Computed values

[r²SCAN] Zr3Zn2Al (Cmmm): Zr 4d contribution to N(EF) in states per eV per Zr atom = 0.94, Zn 3d contribution to N(EF) in states per eV per Zn atom = 0.009, Al 3p contribution to N(EF) in states per eV per Al atom = 0.13
[r²SCAN] HfMoIr6 (P4/mmm): Hf 5d contribution to N(EF) in states per eV per Hf atom = 0.12, Mo 4d contribution to N(EF) in states per eV per Mo atom = 0.28, Ir 5d contribution to N(EF) in states per eV per Ir atom = 0.33
[r²SCAN] NbV2Ru (P4/mmm): Nb 4d contribution to N(EF) in states per eV per Nb atom = 0.38, V 3d contribution to N(EF) in states per eV per V atom = 0.48, Ru 4d contribution to N(EF) in states per eV per Ru atom = 0.28
[r²SCAN] CaPt6B4 (P-3m1): Ca 3d contribution to N(EF) in states per eV per Ca atom = 0.052, Pt 5d contribution to N(EF) in states per eV per Pt atom = 0.26, B 2p contribution to N(EF) in states per eV per B atom = 0.27
[r2SCAN+rVV10] NiV2S6 (C2/m): Ni 3d contribution to N(EF) in states per eV per Ni atom = 0.25, V 3d contribution to N(EF) in states per eV per V atom = 0.41, S 3p contribution to N(EF) in states per eV per S atom = 0.087
[r²SCAN] Ba4Pd3In (Pmm2): Ba 5d contribution to N(EF) in states per eV per Ba atom = 0.55, Pd 4d contribution to N(EF) in states per eV per Pd atom = 0.12, In 5s contribution to N(EF) in states per eV per In atom = 0.027, In 5p contribution to N(EF) in states per eV per In atom = 1.07
[r²SCAN] Ni4PtCu4 (I4/mmm): Ni 3d contribution to N(EF) in states per eV per Ni atom = 1.25, Pt 5d contribution to N(EF) in states per eV per Pt atom = 0.48, Cu 3d contribution to N(EF) in states per eV per Cu atom = 0.18
[r²SCAN] Sc4Ir2Ga (R-3m): Sc 3d contribution to N(EF) in states per eV per Sc atom = 0.54, Ir 5d contribution to N(EF) in states per eV per Ir atom = 0.14, Ga 4s contribution to N(EF) in states per eV per Ga atom = 0.056, Ga 4p contribution to N(EF) in states per eV per Ga atom = 0.36